First-principles data

With DFT-PBEsol, we obtain for a neutral vacant germanium site (Va$_{\mathrm{Ge}}$) in rhombohedral Y$_8$PtGe$_3$Te$_4$ [R$\bar{3}$m, no. 166] (32-atom cell, chemical potentials of the pure elements) a formation energy E$_f$ of 2.49 eV.
Calculations on a neutral vacant zirconium site (Va$_{\mathrm{Zr}}$) in trigonal ZrNbCN [P3m1, no. 156] (36-atom cell, chemical potentials of the pure elements) with PET-MAD-S 1.6 (machine-learned potential) yield a formation energy E$_f$ of 4.80 eV.
With PET-MAD-S 1.6 (machine-learned potential), we obtain for neutral magnesium on the zirconium site (Mg$_{\mathrm{Zr}}$) (site 2 of 2) in orthorhombic MgZr$_3$ [Pmmn, no. 59] (32-atom cell, Mg-rich growth conditions) a formation energy E$_f$ of 0.19 eV.
With MS1, we obtain for a neutral vacant phosphorus site (Va$_{\mathrm{P}}$) (site 4 of 8) in monoclinic ordered In$_{0.5}$Ga$_{0.375}$Al$_{0.125}$P [Pm, no. 6] (32-atom cell, chemical potentials of the pure elements) (remark: doubtful: it includes the strain energy of another functional's geometry) a formation energy E$_f$ of 2.64 eV.
Calculations on a neutral Ru vacancy in Ru2GeSn [P4/mmm] (32-atom cell, from the pure elements) with DFT-HSE06 (remark: doubtful: it includes the strain energy of another functional's geometry) yield a formation energy E$_f$ of 1.40 eV.
Calculations on a neutral O interstitial in Pb2Cd2SSe3 [P1] (32-atom cell, from the pure elements) with DFT-HSE06 yield a formation energy E$_f$ of -0.03 eV.
With r²SCAN+D4, we obtain for neutral indium on the arsenic site (In$_{\mathrm{As}}$) (site 2 of 4) in trigonal In$_5$AlAs$_4$Sb$_2$ [P3m1, no. 156] (36-atom cell, chemical potentials of the pure elements) (remark: doubtful: it includes the strain energy of another functional's geometry) a formation energy E$_f$ of 2.41 eV.
Calculations on neutral chlorine on the selenium site (Cl$_{\mathrm{Se}}$) in monoclinic C$_3$Se$_2$Cl$_4$ [P2$_1$/m, no. 11] (36-atom cell, chemical potentials of the pure elements) with MACE-MPA-0+D3(BJ) (machine-learned potential) (remark: doubtful: it relaxed to a cell whose proportions differ from the given one's by over 8%) yield a formation energy E$_f$ of -0.14 eV.
Calculations on neutral niobium on the tungsten site (Nb$_{\mathrm{W}}$) (next to 6 Ge and 4 Si) in orthorhombic ordered NbWGe$_{1.5}$Si$_{2.5}$ [Pmm2, no. 25] (24-atom cell, chemical potentials of the pure elements) with DFT-r2SCAN yield a formation energy E$_f$ of -0.75 eV.
Calculations on a neutral Ti-on-Nb antisite (next to 2 Cu, 8 Nb and 4 Ti) in TiNb2Cu [P4mm] (32-atom cell, from the pure elements) with r²SCAN+SOC (remark: doubtful: it includes the strain energy of another functional's geometry) yield a formation energy E$_f$ of 0.16 eV.
Calculations on a neutral Pt vacancy (5-fold site) in La2Pt3NiAl4 [P-4m2] (30-atom cell, from the pure elements) with DFT-PBEsol yield a formation energy E$_f$ of 3.22 eV.
Calculations on neutral interstitial lanthanum (La$_{\mathrm{i}}$) in tetragonal LaRuIrP$_2$ [P4/nmm, no. 129] (30-atom cell, chemical potentials of the pure elements) with DFT-r2SCAN yield a formation energy E$_f$ of 6.53 eV.
Calculations on a neutral Ga-on-Mg antisite in MgPd2Ga [Fm-3m] (32-atom cell, from the pure elements) with PET-OMAD-S (machine-learned potential) yield a formation energy E$_f$ of 0.26 eV.
Calculations on a neutral vacant selenium site (Va$_{\mathrm{Se}}$) (site 3 of 7) in monoclinic TiPt$_3$SSe$_7$ [Cm, no. 8] (24-atom cell, chemical potentials of the pure elements) with SevenNet-0+D3(BJ) (machine-learned potential) yield a formation energy E$_f$ of 1.05 eV.
With PET-OMat-S (machine-learned potential), we obtain for neutral tin on the platinum site (Sn$_{\mathrm{Pt}}$) (site 1 of 2) in trigonal TiSnPt$_2$Se$_8$ [P3m1, no. 156] (36-atom cell, chemical potentials of the pure elements) (remark: doubtful: it includes the strain energy of another functional's geometry) a formation energy E$_f$ of 0.33 eV.
Calculations on neutral interstitial copper (Cu$_{\mathrm{i}}$) in tetragonal LaCu$_4$AsP$_2$ [P4/nmm, no. 129] (32-atom cell, chemical potentials of the pure elements) with DFT-HSE06 (remark: doubtful: it includes the strain energy of another functional's geometry) yield a formation energy E$_f$ of 0.86 eV.